Crystal, System, Functional, ²⁷Al quadrupolar coupling constant [MHz], Asymmetry of the EFG tensor, ∫(ρ↑ − ρ↓) dV over the atom's Voronoi cell [electrons], Ns↑ − Ns↓ in the atom's PAW sphere [electrons], Spin-up minus spin-down p occupation in the atom's PAW sphere [electrons]
alpha-alumina, "vacant Al site adjacent to a H interstitial defect, charge -1, spin 1/2, about C1 symmetry, nucleus: Al with 6 O at 1.84 to 1.99 Å, 1.87 Å from the atom with the most spin", HSE06, -1.94, 0.39, -0.004, -0.002, -0.004